Computed values

orthorhombic ZrMnOs (Imma); r2SCAN; calculated E_gap: 0.00 eV
YRh2 (Fd-3m); r2SCAN; modulus of rigidity (G): 67 GPa; Young's modulus E: 176 GPa
orthorhombic Mg2ZnP2 (Ibca); r2SCAN; bulk elastic modulus: 67 GPa
monoclinic AgRhS2 (P21/m), gap: HSE06, wavelength: 589, thickness: 500; r²SCAN with independent particles and HSE06's gap, at long wavelengths; long-wavelength refractive index (IPA): 3.24; long-wavelength birefringence in the independent-particle approximation: 0.020
monoclinic Rb3AlO3 (C2/m); r2SCAN; bulk elastic modulus: 42 GPa
orthorhombic H6SiC3ONF5 (Pnma); HSE06; calculated smallest direct band-gap energy E_g,dir: 7.75 eV
Sr(OH)Cl (P63mc); r2SCAN; mean atomic volume: 18.6 Å³ per atom
monoclinic K2NaAlO3 (C2/m); r2SCAN; calculated E_gap: 3.79 eV
cubic Tb4Rh7Sb6 (Im-3m); r2SCAN; mean atomic volume: 19.7 Å³ per atom
Li2ZrTeO6 (R3); HSE06; E_form: -2.17 eV per atom
Ti3MoGa2 (P-3m1); r²SCAN, quasi-harmonic to first order; r²SCAN linear thermal expansion coefficient α_c at 300 K: 9.3 10⁻⁶/K
monoclinic indium pyrosilicate (C2/m); HSE06; calculated smallest direct band-gap energy E_g,dir: 4.79 eV
orthorhombic CaAgAsO4 (Cmcm); HSE06; calculated smallest direct band-gap energy E_g,dir: 4.10 eV
orthorhombic distrontium cerium oxide (Pbam); r²SCAN+U; modulus of rigidity (G): 50 GPa; Young's modulus E: 129 GPa
rhombohedral ZnInPS (R3m); r2SCAN; calculated E_gap: 1.24 eV
Li3Pd4Bi (Pmma); r2SCAN; net magnetic moment μ: 0.00 μB/atom
tetragonal manganese distannide (I4/mcm); r2SCAN; largest atomic magnetic moment: 3.60 μB; saturation magnetization: 0.00 T; magnitude of the spin polarisation P at the Fermi energy: 0.00 %; energetic preference for ferromagnetism over the lowest-lying alternative ordering: -74 meV per magnetic atom [observed: ordered moment 2.33 μB (tetragonal, for Mn, 4.2 K)]
Cu2ZnSiSe3S (Cm); HSE06; calculated E_gap: 1.78 eV
hexagonal Li4MgGe (11-24) surface (P6/mmm); r2SCAN; work function φ: 2.89 eV
trigonal Mg2ZnAs2 (P3m1); r2SCAN; electronic contribution to the dielectric constant from r2SCAN: 10.82
HfCr2B2 (I4/mmm); r2SCAN; mean atomic volume: 10.7 Å³ per atom
Sc2SnTe (R-3m); r2SCAN; calculated E_gap: 0.00 eV
rhombohedral Zr2Mo2C3 (R-3m); the RPA on formation and cohesion (on r²SCAN's orbitals); RPA atomization energy per atom: 7.13 eV per atom
monoclinic HgCd2Te3 (Cc); HSE06; E_form: -0.49 eV per atom